BaI2Li4Se2 (P4/mmm, #123) by PBE+D3 => compression modulus 23 GPa